First-principles data

[revPBE] Cd3SSeTe [P3m1], (11-20) surface, 4.3 Å film (remark: doubtful: it includes the strain energy of another functional's geometry): surface energy = 0.1 J/m²
[DFT (PBE)] tetragonal Nb2WMo2 [I4/mmm], (101)-oriented surface, d_slab = 6.3 Å: surface energy = 3.1 J/m²
[r2SCAN+SOC] W3Ge2Si4 [C2/m], (100) surface, 17.9 Å film (remark: doubtful: it includes the strain energy of another functional's geometry): surface energy = 2.5 J/m²
[revPBE+D3(BJ)] α-AlH3, (11-20)-oriented surface, d_slab = 11.2 Å (remark: doubtful: it includes the strain energy of another functional's geometry): surface energy = 0.8 J/m²
[PBE+D3] monoclinic Mg3Zn2O5 [C2/m], (100)-oriented surface, d_slab = 8.7 Å (remark: doubtful: it includes the strain energy of another functional's geometry): surface energy = 2.9 J/m²
[MACE-MPA-0 (machine-learned potential)] rhombohedral Li2TaNbO6 [R-3], (11-20)-oriented surface, d_slab = 5.2 Å (remark: doubtful: the cells may differ in a second way, such as a distortion that only some of them made, so their differences needn't come from the stated change): surface energy = 0.7 J/m²
[MACE-MPA-0 (machine-learned potential)] cubic Li2ZnGe [F-43m], (110)-oriented surface, d_slab = 6.5 Å: surface energy = 0.7 J/m²
[BLYP] antifluorite K2PtCl6 [Fm-3m], (110) surface, 13.7 Å film (remark: doubtful: it includes the strain energy of another functional's geometry): surface energy = 0.1 J/m²
[DFT (r2SCAN)] tetragonal ThRh2Si2 [I4/mmm], (100)-oriented surface, d_slab = 4.1 Å: surface energy = 1.9 J/m²
[MACE-MPA-0 (machine-learned potential)] YInN2 [P4/mmm], (110) surface, 7.2 Å film: surface energy = 0.8 J/m²
[PW91] Sc2Se3 [Pnma], (010) surface, 5.7 Å film (remark: doubtful: it includes the strain energy of another functional's geometry): surface energy = 0.6 J/m²
[DFT (PBEsol)] rock salt SnSe [Fm-3m], (001)-oriented surface, d_slab = 11.9 Å: surface energy = 0.2 J/m²
[DFT (PBE)] monoclinic TiMoAl6 [C2/m], (010)-oriented surface, d_slab = 9.5 Å: surface energy = 1.8 J/m²
[MACE-MPA-0 (machine-learned potential)] Al2GeSiO7 [Cm], (010) surface, 7.8 Å film: surface energy = 1.6 J/m²
[DFT (PBEsol)] orthorhombic KFe2S3 [Cmcm], (110)-oriented surface, d_slab = 20.0 Å (remark: doubtful): surface energy = 0.2 J/m²
[PET-MAD-S 1.6 (machine-learned potential)] Ga2NAs [P3m1], (11-20) surface, 5.4 Å film: surface energy = 0.4 J/m²